First-principles data

Task: estimate the HSE06 on r2SCAN+rVV10 geometries result for α-In2Se3-type AlGaS2Se monolayer, atomic planes S/Al/Se/Ga/S from bottom to top (polarization-flipped form with the fourfold metal on top, at the lattice of the polar form with the fourfold metal at the bottom) (remark: not checked against measurements).
Answer: calculated band gap 2.15 eV

Q: What does HSE06 on r2SCAN+rVV10 geometries give for the antipolar Pbca phase of ZrO2 with Tb substituted on 18.8% of the cation sites and 4.69% of the O sites vacant for charge compensation (0 GPa, Zr26Tb6O61 quasirandom supercell, single configuration) (remark: not checked against measurements; the antipolar phase is strongly distorted; a more distorted form of the stress-free antipolar phase is lower; 4f levels left out)?
A: The calculated band gap (counting any defect levels) is 4.97 eV.

Q: What does HSE06 on r2SCAN+rVV10 geometries give for La-doped polar orthorhombic ZrO2 (Pca2₁) with La on 12.5% of cation sites and charge-compensating vacancies on 3.12% of O sites (in-plane lattice fixed to the polar phase's (001) plane at 0% biaxial strain, most stable orientation of this phase, one Zr28La4O62 special quasirandom structure) (remark: not checked against measurements; the best-oriented polar phase is strongly distorted)?
A: The calculated band gap (counting any defect levels) is 5.16 eV.

Q: What does GGA-PBEsol give for HfO2 in the tetragonal P42/nmc structure with Gd replacing 6.25% of the cations, charge-balanced by vacancies on 1.56% of the O sites (in-plane lattice fixed to the polar phase's (001) plane at 0% biaxial strain, most stable orientation of this phase, one Hf30Gd2O63 special quasirandom structure) (remark: not checked against measurements; the tetragonal cell is distorted, and is tetragonal only on average; 4f levels left out)?
A: The calculated band gap (counting any defect levels) is 4.15 eV.

Q: What does rev-vdW-DF2 with spin-orbit coupling give for a bilayer of H-MoSTe (S-Mo-Te from the bottom) on H-MoSTe (Te-Mo-S from the bottom) in AbA BaB stacking (stacking listed bottom to top, anions in uppercase) (remark: not checked against measurements)?
A: The calculated band gap is 0.33 eV.

Task: estimate the rev-vdW-DF2 with spin-orbit coupling result for a bilayer of ZrSSe (Se-Zr-S from the bottom) on ZrSSe (S-Zr-Se from the bottom) in AbC AcB stacking (stacking listed bottom to top, anions in uppercase) (remark: not checked against measurements).
Answer: calculated band gap 0.44 eV

Q: What does HSE06 on r2SCAN+rVV10 geometries give for wurtzite Al0.67Sc0.33N with As on 8.33% of the anion sites (stress-free, one quasi-random Al32Sc16N44As4 cell, uniform polarization reversal through the layered hexagonal structure)?
A: The calculated band gap (at the transition state) is 1.80 eV.

Q: What does r2SCAN+rVV10 give for single-layer AgLaP2Se6 with the CuInP2S6 structure (downward-pointing dipole, relaxed from a polar starting structure) (remark: not checked against measurements; another form is lower than the polar one)?
A: The calculated band gap is 2.13 eV.

Q: What does HSE06 on r2SCAN+rVV10 geometries give for wz-AlN:Ca,Ti with 8.33% Ca and 8.33% Ti as percentages of all cation sites ((0001) layer biaxially strained by -2%, one Al40Ca4Ti4N48 quasirandom cell, no configurational averaging) (remark: this method missed its lab check)?
A: The calculated band gap (counting any defect levels) is 2.93 eV.

Q: What does HSE06 on r2SCAN+rVV10 geometries give for KTaO3 perovskite (R-3m film in (111) orientation, strained -2% along both in-plane directions) (remark: not checked against measurements)?
A: The calculated band gap is 3.58 eV.

Q: What does rev-vdW-DF2 with spin-orbit coupling give for an AbA CaC AbA BcB CaC AbA-stacked 6-layer WS2 (stacking listed bottom to top, anions in uppercase) (remark: not checked against measurements)?
A: The calculated band gap is 0.86 eV.

Q: What does r2SCAN+rVV10 give for a (111) superlattice of rock-salt MgO and ZnO (2 and 2 cation planes in turn, stress-free, space group R-3m) (remark: not checked against measurements)?
A: The calculated band gap is 2.99 eV.

Task: estimate the GGA-PBEsol result for P21/c HfO2 co-doped with 6.25% Y on the cation sublattice and 3.12% H on the anion sublattice (0 GPa, Hf30Y2O62H2 quasirandom supercell, single configuration) (remark: not checked against measurements).
Answer: calculated band gap (counting any defect levels) 4.11 eV

Q: What does HSE06 on r2SCAN+rVV10 geometries give for sphalerite-structure ZnO:(Na,Y) with 8.33 at.% Na and 8.33 at.% Y relative to all cations (0 GPa, Zn40Na4Y4O48 quasirandom supercell, single configuration) (remark: this method missed its lab check)?
A: The calculated band gap (counting any defect levels) is 2.60 eV.

Q: What does HSE06 on r2SCAN+rVV10 geometries give for Y,F-codoped t-Hf0.5Zr0.5O2 (P42/nmc) with 12.5% Y on the cation sublattice and 6.25% F on the anion sublattice (0 GPa, Hf14Zr14Y4O60F4 quasirandom supercell, single configuration) (remark: not checked against measurements)?
A: The calculated band gap (counting any defect levels) is 5.87 eV.

Q: What does HSE06 on r2SCAN+rVV10 geometries give for rs-BaO (16-f.u. supercell, 1 Ba replaced with Ca) (fully relaxed, space group R3m) (remark: not checked against measurements)?
A: The calculated band gap is 3.36 eV.